Computed values

When the reaction EtSH → SEt* + H* (by S-H scission; EtSH = ethanethiol) on pristine Cu(111) (0.88 nm² cell) is calculated with r2SCAN+rVV10 (remark: this method missed its lab check on barriers), the activation energy E_a referenced to the adsorbed state is 0.38 eV and the saddle-point energy relative to the isolated reactants is -0.55 eV.
When the etch step (*O)2SiF2 + HF(g) + MeOH(g) → (*O)SiF3 + *OH + CH3OH(g) (HF breaking the Si-O back bond, with MeOH as the proton's relay; once the site has reacted with 1 HF) on amorphous SiO2 with a surface OH density of 4.1 nm⁻² (at the Si that starts bonded to F at 1.57, F at 1.58, O at 1.60 and O at 1.61 Å, whose 1.61 Å bond breaks, 1.45 nm² cell) is calculated with RPBE//r2SCAN+rVV10 (remark: r2SCAN+rVV10 missed its lab check on barriers; a higher saddle may lie on the way; one patch of a glass that a learned potential made; one site of one small amorphous model; the surface is metastable, as it has a lower form), the forward barrier from the adsorbed state is 0.67 eV, the ΔE_TS vs. isolated reactants is -0.08 eV, the reverse activation energy from an intermediate is 0.10 eV and the overall E_a (max. rise from any state to a later one, incl. desorption) is 0.82 eV.
We ran ωB97M-V//r2SCAN+rVV10 on the reaction N-BCl2* + NH3 + NH3 → N-BCl(NH2)* + NH3·HCl (co-reactant's ligand exchange; following N-H* + BCl3 → N-BCl2* + HCl; the grafted B is bonded to one NH of the surface) on (0001) surface of β-Si3N4 covered by 6.0 NH2 and 6.0 NH per nm² (1.50 nm² cell) (remark: r2SCAN+rVV10 missed its lab check on barriers) and found that its E_a (relative to the adsorbed state) is 0.58 eV, its energy of the transition state above the separated reactants is -0.76 eV and its E_a,rev (from adsorbed products) is 0.63 eV.
We ran HSE06-D3(BJ)//r2SCAN+rVV10 on the reaction BH3(g) → BH2* + H* (dissociative adsorption) at the two atoms of one dimer (bare Si and bare Si) on clean Si(001)-(2×1) with a subsurface Ge atom under the reaction site (2.36 nm² cell) (remark: r2SCAN+rVV10 missed its lab check on barriers) and found that its E_a (relative to the adsorbed state) is 0.07 eV, its energy of the transition state above the separated reactants is -2.07 eV and its reverse activation barrier E_a(rev) is 0.02 eV.
When the reaction TiCl4 → TiCl3* + Cl* (with one of the surface's OH pulled off it and onto the Ti, so that the unit has no bond to the surface) on Cu2O(100) with 5.6 bridging OH per nm² (a model of copper's native oxide) (1.43 nm² cell) is calculated with optB88-vdW//r2SCAN+rVV10 (remark: r2SCAN+rVV10 missed its lab check on barriers; includes a rearrangement of the surface), the activation energy E_a referenced to the adsorbed state is 0.03 eV.
We ran HSE06-D3(BJ)//r2SCAN+rVV10 on the etch step H2O2(g) → H2O (near the surface, with no covalent bond to it) + O (on its neighbour Ge and a further Si), with the surface's Ge-Si parted (the first reaction of H2O2 near the Si-Ge back bond of (*Ge)(*Si)(*SiH)SiH; Ge in place of one of the site's Si neighbours) on Si(100)-(2×1):H with one H on each dimer atom (1.18 nm² cell) (remark: r2SCAN+rVV10 missed its lab check on barriers; another bond may react more easily) and found that its activation energy E_a, referenced to the adsorbed state is 1.14 eV, its ΔE_TS (relative to the separated reactants) is 0.89 eV, its barrier height for the reverse reaction is 4.92 eV and its overall barrier height, max(E_j − E_i) for state j after state i is 1.14 eV.
When the reaction MoOCl3* + H2 → MoHCl3(OH)* (with further changes of bonds) on amorphous HfO2 (6.7 OH nm⁻²) with co-adsorbed MoOCl3 and Cl from MoOCl4 dissociation (1.19 nm² cell) is calculated with ωB97M-V//r2SCAN+rVV10 (remark: not checked against measurements; one patch of a glass that a learned potential made; other bonds change too; the precursor's own reaction is doubtful; the reference surface relaxed to a lower form), the activation energy E_a referenced to the adsorbed state is 2.06 eV, the saddle-point energy relative to the isolated reactants is 2.03 eV and the reaction energy to the adsorbed products relative to the separated reactants (annealed surface) is -0.09 eV.
We ran ωB97M-V//r2SCAN+rVV10 on the reaction C2H5O* → C2H4 + O* + H* at a full inhibitor layer of ethanol (bound by EtOH + OH* → C2H5O* + H2O; 4.7 per nm²) on amorphous Ta2O5 with 4.7 OH/nm² (1.27 nm² cell) (remark: r2SCAN+rVV10 missed its lab check on layers' densities and losses; one patch of a glass that a learned potential made; the slab has a lower form) and found that its activation energy E_a is 2.34 eV, its energy of reaction to the adsorbed products is 1.41 eV, its energy change of reaction, with the gaseous product released from the surface is 1.78 eV and its product desorption energy is 0.37 eV.
We ran rev-vdW-DF2//r2SCAN+rVV10 on the reaction N-H* + Ru(tmm)(CO)3 → N-Ru(CO)3(tmm·H)* (Ru(tmm)(CO)3 = tricarbonyl(trimethylenemethane)ruthenium) on amorphous Si2N2O with 1.7 NH2, 3.4 OH and 3.4 NH per nm² (1.18 nm² cell) (remark: r2SCAN+rVV10 missed its lab check on barriers; a lower path may exist; its edge-sharing tetrahedra may be unusually reactive; one patch of a glass that a learned potential made; the slab has a lower form) and found that its activation energy E_a referenced to the adsorbed state is 1.47 eV and its saddle-point energy relative to the isolated reactants is 0.83 eV.
When the reaction Hf(NMe2)4 → C8H23HfN4* + H* (by C-H scission, on the surface's metal atoms; Hf(NMe2)4 = tetrakis(dimethylamido)hafnium) at a full inhibitor layer of pyridine (bound by pyridine → C5H4N* + ½ H2; 4.5 per nm²), less one molecule per cell, on bare TiN(100) surface (1.78 nm² cell) is calculated with r2SCAN+rVV10 (remark: not checked against measurements; a higher saddle may lie on the way; its electronic state is in doubt), the activation energy E_a referenced to the adsorbed state is 2.37 eV.
When the reaction HfCl4 → HfCl3* + Cl* (dissociative adsorption) on pristine W(110) surface (1.13 nm² cell) is calculated with rev-vdW-DF2//r2SCAN+rVV10 (remark: r2SCAN+rVV10 missed its lab check on barriers; a lower path may exist), the E_a (relative to the adsorbed state) is 0.10 eV, the energy of the transition state above the separated reactants is -2.65 eV, the reverse activation barrier E_a(rev) is -0.02 eV and the overall kinetic barrier (largest cumulative energy climb between any state and a later one) is 0.13 eV.
When the reaction PH3(g) → PH2* + H* (dissociative adsorption; PH2 goes to the Si atom and H to the C atom) at an atom of a step's edge and the lower terrace's nearest (bare C and bare Si) on otherwise H-covered 4H-SiC(0001) with bilayer steps (2.62 nm² cell) is calculated with RPBE//r2SCAN+rVV10 (remark: r2SCAN+rVV10 missed its lab check on barriers), the E_a (relative to the adsorbed state) is 0.12 eV, the energy of the transition state above the separated reactants is -0.60 eV and the reverse activation barrier E_a(rev) is 2.11 eV.